First-principles data

crystal & case & method & remark & result \\
\hline
bare amorphous HfO2 & reaction O-[C3H9Si]* + Hf(NMe2)4 → O-Hf(NMe2)3* + [C3H9Si]NMe2 (Hf(NMe2)4 = tetrakis(dimethylamido)hafnium) at a full inhibitor layer of (dimethylamino)trimethylsilane (bound by SiMe3(NMe2) → SiC3H9* + C2H6N*; 0.8 per nm²), 1.19 nm² cell & ωB97M-V//r2SCAN+rVV10 & not checked against measurements; one patch of a glass that a learned potential made & E$_{TS}$ relative to the separated reactants -1.01 eV; barrier height measured from the adsorbed state 1.37 eV; adsorbed-product state energy with respect to the isolated reactants -2.42 eV; overall energy change of reaction from isolated reactants to isolated products -1.33 eV \\
clean TiN (100) facet & reaction [C5H8N]* + Ru(tmm)(CO)3 → [C5H8N]Ru(tmm)(CO)2* + CO (Ru(tmm)(CO)3 = tricarbonyl(trimethylenemethane)ruthenium) at a full inhibitor layer of pentanenitrile (bound by BuCN → C5H8N* + ½ H2; 2.8 per nm²), lateral cell area 1.78 nm², under 10 Pa of gas & transition-state theory on r2SCAN+rVV10 & not checked against measurements; its electronic state is in doubt; with estimated vibrations & Arrhenius activation energy of the surface reaction starting from the adsorbed state at 250 °C 1.93 eV; log10 of the attempt frequency for reaction from the adsorbed state in s⁻¹ at 250 °C 13.1; log10 of the rate constant from the adsorbed state in s⁻¹ at 250 °C -5.5 \\